We ran r2SCAN shifted to the HSE06 gap on Na2Ga2GeS6 (Fdd2, orthorhombic) and found that its refractive index along the a axis at 589 nm is 2.21, its RI at 589 nm (along b) is 2.20 and its n (E ∥ c, λ = 589 nm) is 2.19.

When Cu2HgGeSeS3 (Cm, monoclinic) is calculated with r2SCAN shifted to the HSE06 gap, the RI at 589 nm (along b) is 3.22, the refractive index at 589 nm in a direction 3° from the a axis is 3.28 and the principal refractive index at 589 nm (axis nearly normal to the ab plane) is 3.38.

When (H3O)2ZrF6 (C2/c, monoclinic) is calculated with r2SCAN+rVV10 shifted to the HSE06 gap, the index of refraction at 589 nm for light polarized 23° from the c-axis is 1.46, the RI at 589 nm (along b) is 1.50 and the refractive index at 589 nm in a direction 42° from the a axis is 1.52.

When KYP2Se6 (P2_12_12_1, orthorhombic) is calculated with r2SCAN+rVV10 shifted to the HSE06 gap, the refractive index along the a axis at 589 nm is 2.74, the RI at 589 nm (along b) is 2.68 and the n (E ∥ c, λ = 589 nm) is 2.75.

When Sm2Mo2O7 (I41/a) is calculated with r2SCAN+U shifted to the HSE06 gap, the refractive index for 589 nm light polarised normal to the c axis is 2.33 and the n (E ∥ c, λ = 589 nm) is 2.35.

We ran r2SCAN shifted to the HSE06 gap on SrRh2O4 (Pmmn, orthorhombic) and found that its refractive index along the a axis at 589 nm is 2.48, its RI at 589 nm (along b) is 2.21 and its n (E ∥ c, λ = 589 nm) is 2.49.

We ran r2SCAN shifted to the HSE06 gap on Gd3AuO6 (P-1, triclinic) and found that its refractive index at 589 nm in a direction 38° from the a axis is 2.03, its index of refraction at 589 nm for light polarized 28° from the c-axis is 2.25 and its index of refraction at 589 nm along a principal axis tilted 16° from b is 2.34.

We ran r2SCAN+rVV10 shifted to the HSE06 gap on KCuAsCl6 (C2) and found that its index of refraction at 589 nm for light polarized 20° from the c-axis is 1.95, its RI at 589 nm (along b) is 2.04 and its refractive index at 589 nm in a direction 26° from the a axis is 2.05.

We ran r2SCAN shifted to the HSE06 gap on Li5PtO4 (P-1, triclinic) and found that its principal refractive index at 589 nm (axis nearly normal to the ab plane) is 2.10, its refractive index at 589 nm in a direction 35° from the a axis is 1.55 and its index of refraction at 589 nm along a principal axis tilted 43° from b is 1.89.

We ran r2SCAN shifted to the HSE06 gap on CsKNa2Li12Si4O16 (I4/m, tetragonal) and found that its refractive index for 589 nm light polarised normal to the c axis is 1.62 and its n (E ∥ c, λ = 589 nm) is 1.61.

When Cs2ZnNp2S6 (C2/m) is calculated with r2SCAN+rVV10 shifted to the HSE06 gap, the principal refractive index at 589 nm (axis nearly normal to the ab plane) is 2.15, the index of refraction at 589 nm along a principal axis tilted 31° from b is 2.42 and the refractive index at 589 nm in a direction 32° from the a axis is 2.48.

When Ba2CdAsP (Cmc2_1, orthorhombic) is calculated with r2SCAN+rVV10 shifted to the HSE06 gap, the refractive index along the a axis at 589 nm is 3.80, the RI at 589 nm (along b) is 3.54 and the n (E ∥ c, λ = 589 nm) is 3.57.

When C7H9AgF4O4S2 (P-1, triclinic) is calculated with r2SCAN+rVV10 shifted to the HSE06 gap, the index of refraction at 589 nm along a principal axis tilted 34° from b is 1.65, the index of refraction at 589 nm for light polarized 48° from the c-axis is 1.70 and the refractive index at 589 nm in a direction 38° from the a axis is 1.77.

When Cs4K2BiAs (P-6m2, hexagonal) is calculated with r2SCAN+rVV10 shifted to the HSE06 gap, the refractive index for 589 nm light polarised normal to the c axis is 0.83 and the n (E ∥ c, λ = 589 nm) is 2.34.

We ran r2SCAN shifted to the HSE06 gap on SbPO4 (Cmcm) and found that its refractive index along the a axis at 589 nm is 1.99, its RI at 589 nm (along b) is 1.90 and its n (E ∥ c, λ = 589 nm) is 1.93.

We ran r2SCAN shifted to the HSE06 gap on BiBO3 (R3m, rhombohedral) and found that its refractive index for 589 nm light polarised normal to the c axis is 2.17 and its n (E ∥ c, λ = 589 nm) is 2.02.

When BaSrCdBiAs (Cmc2_1, orthorhombic) is calculated with r2SCAN shifted to the HSE06 gap + spin-orbit coupling, the refractive index along the a axis at 589 nm is 3.81, the RI at 589 nm (along b) is 3.92 and the n (E ∥ c, λ = 589 nm) is 4.13.

We ran r2SCAN shifted to the HSE06 gap on NaBa4B10O18ClF2 (P2_1/c, monoclinic) and found that its index of refraction at 589 nm for light polarized 5° from the c-axis is 1.65, its RI at 589 nm (along b) is 1.65 and its index of refraction at 589 nm approximately perpendicular to the bc-plane is 1.66.

When luneburgite Mg3[BPO4(OH)3]2·6H2O is calculated with r2SCAN+rVV10 shifted to the HSE06 gap, the index of refraction at 589 nm along a principal axis tilted 43° from b is 1.53, the index of refraction at 589 nm for light polarized 19° from the c-axis is 1.55 and the index of refraction at 589 nm along a principal axis tilted 52° from b is 1.55.

When Ag3Cu3P2S8 (P1, triclinic) is calculated with r2SCAN shifted to the HSE06 gap, the principal refractive index at 589 nm (axis nearly normal to the ab plane) is 2.78, the index of refraction at 589 nm along a principal axis tilted 9° from b is 2.81 and the refractive index at 589 nm in a direction 7° from the a axis is 2.85.

We ran r2SCAN shifted to the HSE06 gap on Na4TiS4 (P-42_1c, tetragonal) and found that its refractive index for 589 nm light polarised normal to the c axis is 2.19 and its n (E ∥ c, λ = 589 nm) is 2.13.

We ran r2SCAN+U shifted to the HSE06 gap on Ni2Fe3Nb(PO4)6 (R3, rhombohedral) and found that its refractive index for 589 nm light polarised normal to the c axis is 1.85 and its n (E ∥ c, λ = 589 nm) is 1.86.

We ran r2SCAN shifted to the HSE06 gap on Li2BiPuO6 (R-3, rhombohedral) and found that its refractive index for 589 nm light polarised normal to the c axis is 3.14 and its n (E ∥ c, λ = 589 nm) is 3.77.

When Pb(SeO3)2 (P2_1/c, monoclinic) is calculated with r2SCAN shifted to the HSE06 gap, the index of refraction at 589 nm for light polarized 4° from the c-axis is 2.01, the RI at 589 nm (along b) is 2.12 and the index of refraction at 589 nm approximately perpendicular to the bc-plane is 2.15.

We ran r2SCAN shifted to the HSE06 gap on NaCu2O2 (Pnma, orthorhombic) and found that its refractive index along the a axis at 589 nm is 2.39, its RI at 589 nm (along b) is 2.66 and its n (E ∥ c, λ = 589 nm) is 2.09.

We ran r2SCAN+U shifted to the HSE06 gap on SrLaMnFeO6 (Pmma, orthorhombic) and found that its refractive index along the a axis at 589 nm is 2.74, its RI at 589 nm (along b) is 2.62 and its n (E ∥ c, λ = 589 nm) is 2.77.

In experiments on SrSO4 (celestite, Pnma), the refractive index is 1.6237 (at 589 nm, anisotropic crystal). In experiments on SrSO4 (orthorhombic), the refractive index is 1.622 (single value listed). We ran r2SCAN shifted to the HSE06 gap on SrSO4 (Cmcm, orthorhombic) and found that its refractive index along the a axis at 589 nm is 1.59, its RI at 589 nm (along b) is 1.62 and its n (E ∥ c, λ = 589 nm) is 1.59.

We ran r2SCAN+U shifted to the HSE06 gap on Sr2EuFeO5 (Fmmm, orthorhombic) and found that its refractive index along the a axis at 589 nm is 2.71, its RI at 589 nm (along b) is 2.42 and its n (E ∥ c, λ = 589 nm) is 2.26.

When Ba3InCl3F6 (P6_3/m, hexagonal) is calculated with r2SCAN shifted to the HSE06 gap, the refractive index for 589 nm light polarised normal to the c axis is 1.66 and the n (E ∥ c, λ = 589 nm) is 1.69.

When Ge3F8 (P2_1/c, monoclinic) is calculated with r2SCAN+rVV10 shifted to the HSE06 gap, the refractive index at 589 nm in a direction 13° from the a axis is 1.66, the RI at 589 nm (along b) is 1.68 and the index of refraction at 589 nm for light polarized 35° from the c-axis is 1.70.

We ran r2SCAN+U+rVV10 shifted to the HSE06 gap on C2H9CoNO7P2 (P-1, triclinic) and found that its index of refraction at 589 nm for light polarized 43° from the c-axis is 1.64, its index of refraction at 589 nm along a principal axis tilted 25° from b is 1.66 and its refractive index at 589 nm in a direction 12° from the a axis is 1.67.

When CdSn2F6·6H2O (P-1, triclinic) is calculated with r2SCAN+rVV10 shifted to the HSE06 gap, the index of refraction at 589 nm for light polarized 27° from the c-axis is 1.59, the index of refraction at 589 nm along a principal axis tilted 48° from b is 1.60 and the refractive index at 589 nm in a direction 44° from the a axis is 1.61.